Calculated properties

r2SCAN+rVV10 predicts that Cd substituting for Ga (site 1 of 2) in BaGa4O7 in Pmn21 (1 in 16) has a substitution energy of 4.68 eV.
DFT-HSE06 gives Bi incorporated on the Sb sublattice (Bi(Sb)) in TiHfSb in P4/nmm (1 in 8) (remark: doubtful: it includes the strain energy of another functional's geometry) a substitution energy of 1.19 eV.